crystal; system; functional; remark; reaction energy per molecule, averaged over the layer [eV]
W(110) (clean surface); full inhibitor layer of aniline (bound by aniline → C6H6N* + ½ H2), surface cell area 1.48 nm², 2.7 molecules nm⁻²; r2SCAN+rVV10; this method missed its lab check on layers' densities and losses; -2.66
Co native oxide surface model: wurtzite CoO(0001), 5.7 OH/nm², all bridging; full inhibitor layer of trimethoxy(propyl)silane (bound by Si(nPr)(OMe)3 + H* → SiC5H13O2* + CH4O), surface cell area 1.40 nm², 2.8 molecules nm⁻²; optB88-vdW//r2SCAN+rVV10; "r2SCAN+rVV10 missed its lab check on layers' densities and losses; this method nearly closes the oxide's gap"; -1.07
Si0.5Ge0.5(100) with Si–Ge dimers each carrying OH on the Si and H on the Ge, the OH alternating sides along the row; full inhibitor layer of butanethiol (bound by BuSH → C4H9S* + H*, opening a bond of the surface), surface cell area 1.22 nm², 1.6 molecules nm⁻²; optB88-vdW//r2SCAN+rVV10; "r2SCAN+rVV10 missed its lab check on layers' densities and losses; one more molecule would fit; this layer may not form"; -1.03
OH-terminated disordered RuO2 layer on Ru(0001) at 3.8 OH/nm², modelling native ruthenium oxide; full inhibitor layer of pyridine (bound by pyridine → pyridine*), surface cell area 1.57 nm², 1.9 molecules nm⁻²; optB88-vdW//r2SCAN+rVV10; "r2SCAN+rVV10 missed its lab check on layers' densities and losses; its electronic state is in doubt; one more molecule would fit; one patch of a glass that a learned potential made"; -1.45
pristine NiAl(110); full inhibitor layer of butanethiol (bound by BuSH → C4H9S* + ½ H2), surface cell area 0.92 nm², 6.5 molecules nm⁻²; r2SCAN+rVV10; this method missed its lab check on layers' densities and losses; -1.33
a-HfO2 (6.7 OH/nm²); full inhibitor layer of (3-aminopropyl)triethoxysilane (bound by APTES + H* → SiC7H18NO2* + C2H6O), surface cell area 1.19 nm², 1.7 molecules nm⁻²; r2SCAN+rVV10; "this method missed its lab check on layers' densities and losses; one patch of a glass that a learned potential made"; -1.49
GaN(0001) with 3/4 ML OH and 1/4 ML H2O on the top-layer Ga atoms; full inhibitor layer of butanethiol (bound by BuSH + OH* → C4H9S* + H2O), surface cell area 1.05 nm², 2.9 molecules nm⁻²; rev-vdW-DF2//r2SCAN+rVV10; "r2SCAN+rVV10 missed its lab check on layers' densities and losses; another form might fill its gaps; the slab has a lower form; this layer may not form"; -0.07
pristine TiN(100); full inhibitor layer of (dimethylamino)dimethyl(octyl)silane (bound by SiMe2(nOct)(NMe2) → SiC12H28N* + ½ H2), surface cell area 1.78 nm², 1.1 molecules nm⁻²; rev-vdW-DF2//r2SCAN+rVV10; "r2SCAN+rVV10 missed its lab check on layers' densities and losses; this layer may not form"; -0.95
bare Rh(111); full inhibitor layer of (dimethylamino)trimethylsilane (bound by SiMe3(NMe2) → SiC5H14N* + ½ H2), 0.99 nm² cell, 2.0 molecules per nm²; r2SCAN+rVV10; this method missed its lab check on layers' densities and losses; -0.87
Ru(0001) with O adatoms occupying 25% of the hcp hollow sites in a (2×2) array; full inhibitor layer of butanethiol (bound by BuSH → C4H9S* + ½ H2), surface cell area 1.76 nm², 5.7 molecules nm⁻²; rev-vdW-DF2//r2SCAN+rVV10; r2SCAN+rVV10 missed its lab check on layers' densities and losses; -1.62
Mo(110) (clean surface); full inhibitor layer of benzenethiol (bound by PhSH → C6H5S* + ½ H2), surface cell area 1.54 nm², 2.0 molecules nm⁻²; r2SCAN+rVV10; this method missed its lab check on layers' densities and losses; -4.86
Ta(110) (clean surface); full inhibitor layer of aniline (bound by aniline → C6H6N* + ½ H2), surface cell area 1.23 nm², 2.4 molecules nm⁻²; RPBE//r2SCAN+rVV10; r2SCAN+rVV10 missed its lab check on layers' densities and losses; -1.18
amorphous MoO3 with 4.1 OH per nm² (a model of molybdenum's native oxide); full inhibitor layer of bis(dimethylamino)dimethylsilane (bound by SiMe2(NMe2)2 + H* → SiC4H12N* + C2H7N), 1.46 nm² cell, 2.0 molecules per nm²; optB88-vdW//r2SCAN+rVV10; "r2SCAN+rVV10 missed its lab check on layers' densities and losses; one patch of a glass that a learned potential made; this layer may not form"; -1.30
bare cubic TaN(100), distorted; full inhibitor layer of acetic acid (bound by AcOH → C2H3O2* + ½ H2), 1.54 nm² cell, 5.2 molecules per nm²; optB88-vdW//r2SCAN+rVV10; "r2SCAN+rVV10 missed its lab check on layers' densities and losses; its electronic state is in doubt; r2SCAN+rVV10's magnetism here may be an artefact"; -3.24